DFT results

| Formula | Symmetry | Case | Functional | Remark | Surface energy [J/m2] |
|---|---|---|---|---|---|
| CdSb₂(0001) | P-3m1 | 11.0 Å film | r²SCAN | - | 0.85 |
| Ra₂LaOsO₆(110) | Fm-3m | 12.2 Å film | TM | not the ground state; doubtful: it includes the strain energy of another functional's geometry | 1.29 |
| Au₄Ag₃Sn₂(100) | C2/m | 8.7 Å film | PBEsol | doubtful: the cells may differ in a second way, such as a distortion that only some of them made, so their differences needn't come from the stated change | 0.80 |
| TiNi2Al5 | I4/mmm | (100) surface, 3.9 Å film | r2SCAN+rVV10 | - | 2.12 |